Q: What does r²SCAN give for CaLaIr (Pnma, orthorhombic)?
A: The electronic DOS at the Fermi energy is 0.35 per eV per atom.

Task: estimate the r²SCAN result for ordered ScSe0.2S0.8 (Immm, orthorhombic).
Answer: electronic DOS at the Fermi energy 0.53 per eV per atom

Task: estimate the r²SCAN result for TmCo4B4 (P42/nmc).
Answer: electronic DOS at the Fermi energy 0.34 per eV per atom

Q: What does r²SCAN give for KTl (P6_3/mmc, hexagonal)?
A: The electronic DOS at the Fermi energy is 0.15 per eV per atom.

Q: What does r²SCAN give for YMn3Ge2 (C2/m)?
A: The electronic DOS at the Fermi energy is 0.68 per eV per atom.

Q: What does r²SCAN give for ordered In0.6Ga0.4 (C2/c, monoclinic)?
A: The electronic DOS at the Fermi energy is 0.39 per eV per atom.

Task: estimate the r²SCAN result for Nb12PdIn3 (Pmmm, orthorhombic).
Answer: electronic DOS at the Fermi energy 1.26 per eV per atom

Q: What does r²SCAN give for Nb3CrMn8 (Cm)?
A: The electronic DOS at the Fermi energy is 0.61 per eV per atom.

Q: What does r²SCAN give for ScZrPd14 (P4/mmm, tetragonal)?
A: The electronic DOS at the Fermi energy is 0.85 per eV per atom.

Q: What does r²SCAN give for Hf3Nb2In3 (Immm)?
A: The electronic DOS at the Fermi energy is 0.70 per eV per atom.

Task: estimate the r²SCAN result for Ba2Zn6Ga3 (P-62m, hexagonal).
Answer: electronic DOS at the Fermi energy 0.45 per eV per atom

Q: What does r2SCAN+rVV10 give for Y4SbAsTe2 (P2/m)?
A: The electronic DOS at the Fermi energy is 0.40 per eV per atom.

Task: estimate the r²SCAN result for VRh6Al (P4/mmm, tetragonal).
Answer: electronic DOS at the Fermi energy 0.67 per eV per atom

Task: estimate the r²SCAN result for YPt3Ga3 (R-3).
Answer: electronic DOS at the Fermi energy 0.24 per eV per atom

Task: estimate the r²SCAN result for Fe2CoRhP2 (Pmc21).
Answer: electronic DOS at the Fermi energy 0.48 per eV per atom

Task: estimate the r2SCAN+rVV10 result for Hg2TeS (I-42d).
Answer: electronic DOS at the Fermi energy 0.004 per eV per atom

Task: estimate the r²SCAN result for NiCuGa4 (I4/mcm, tetragonal).
Answer: electronic DOS at the Fermi energy 0.43 per eV per atom

Task: estimate the r²SCAN result for SrPd2B2C (I4/mmm, tetragonal).
Answer: electronic DOS at the Fermi energy 0.25 per eV per atom

Q: What does r²SCAN give for Ni2CoSb (P4/mmm, tetragonal)?
A: The electronic DOS at the Fermi energy is 0.31 per eV per atom.

Task: estimate the r²SCAN result for Sr2CuGa3Al4 (P-4m2, tetragonal).
Answer: electronic DOS at the Fermi energy 0.28 per eV per atom

Q: What does r²SCAN give for ScCo3C (Pm-3m, cubic)?
A: The electronic DOS at the Fermi energy is 0.45 per eV per atom.

Q: What does r²SCAN give for MnPd12Au3 (P4/mmm, tetragonal)?
A: The electronic DOS at the Fermi energy is 0.92 per eV per atom.

Q: What does r2SCAN+rVV10 give for Ba2GaBiSb (Pmmn, orthorhombic)?
A: The electronic DOS at the Fermi energy is 0.43 per eV per atom.

Task: estimate the r²SCAN result for PdCr3S6 (R-3, rhombohedral).
Answer: electronic DOS at the Fermi energy 0.38 per eV per atom

Q: What does r2SCAN+U give for MnRhO4 (P2_1/c, monoclinic)?
A: The electronic DOS at the Fermi energy is 0.11 per eV per atom.

Q: What does r2SCAN+rVV10 give for BaAuSe2 (P4mm, tetragonal)?
A: The electronic DOS at the Fermi energy is 0.18 per eV per atom.

Q: What does r²SCAN give for CeFeSiN (P4/nmm, tetragonal)?
A: The electronic DOS at the Fermi energy is 0.72 per eV per atom.

Q: What does r2SCAN+rVV10 give for MnSbSe3 (Pnma, orthorhombic)?
A: The electronic DOS at the Fermi energy is 0.23 per eV per atom.

Task: estimate the r²SCAN result for Ba2LaIn3 (Cmmm, orthorhombic).
Answer: electronic DOS at the Fermi energy 0.44 per eV per atom

Q: What does r²SCAN give for HfCoZnAl (F-43m, cubic)?
A: The electronic DOS at the Fermi energy is 0.18 per eV per atom.

Task: estimate the r²SCAN result for ScZrNi10 (Pmmm).
Answer: electronic DOS at the Fermi energy 0.72 per eV per atom

Q: What does r²SCAN give for Ba4Zn3In (I4/mmm, tetragonal)?
A: The electronic DOS at the Fermi energy is 0.72 per eV per atom.